Benchmark for LaMo6S8 (R-3)

### Lattice constant c
| source | value | notes |
|---|---|---|
| DFT (r2SCAN) | 11.55 Å | calculated |
| DFT (PBE) | 11.57 Å | calculated |
| experiment | 11.48 Å | rhombohedral, hexagonal axes |

### Band gap
| source | value | notes |
|---|---|---|
| DFT (r2SCAN) | 0.00 eV | calculated |
| DFT (PBE) | 0.00 eV | calculated |
| experiment | 0 eV | Chevrel, a metal, no gap |

### Lattice constant a
| source | value | notes |
|---|---|---|
| DFT (PBE) | 9.195 Å | calculated |
| DFT (r2SCAN) | 9.201 Å | calculated |
| experiment | 9.12 Å | rhombohedral, hexagonal axes |